| Crystal | Space group | Method | Result |
|---|---|---|---|
| Ga2YBO6 | C2/c | r2SCAN | field gradient Vzz (Y) 14.4 ×10²¹ V/m²; field gradient's asymmetry (Y) 0.70; field gradient Vzz (Ga) 8.63 ×10²¹ V/m²; field gradient's asymmetry (Ga) 0.53; quadrupole coupling size (Ga) 35.7 MHz; highest NQR line (Ga) 18.7 MHz |
| V3Mo2Cr | Cmmm | r2SCAN | field gradient Vzz (Cr) -0.65 ×10²¹ V/m²; field gradient's asymmetry (Cr) 0.05; quadrupole coupling size (Cr) 2.37 MHz; highest NQR line (Cr) 1.19 MHz |